Computed values

Task: estimate the ωB97M-V//ωB97X-D3(BJ) result for gaseous AlH2(NH3) (name: amminedihydridoaluminium).
Answer: Al 3p AO contribution to the excess-electron MO (fragmented anion) 56 %, Al 3s AO contribution to the excess-electron MO (fragmented anion) 29 %, H 1s AO contribution to the excess-electron MO (fragmented anion) 12 % and root-mean-square radius of the orbital occupied by the excess electron in the dissociated anion 2.0 angstrom